DFT results

We ran GGA-PBE on Mo$_4$S$_5$Te$_2$Se (space group Pm, No. 6) (remark: doubtful: it includes the strain energy of another functional's geometry) and found that its alloy formation enthalpy from the Pm parent compounds Mo$_4$S$_5$Se$_3$ and Mo$_4$S$_5$Te$_3$ is -6.787 meV/atom. When Mo$_4$S$_5$TeSe$_2$ (space group Pm, No. 6) is calculated with r²SCAN (remark: doubtful: it includes the strain energy of another functional's geometry), the alloy formation enthalpy from the Pm parent compounds Mo$_4$S$_5$Se$_3$ and Mo$_4$S$_5$Te$_3$ is 1.501 meV/atom.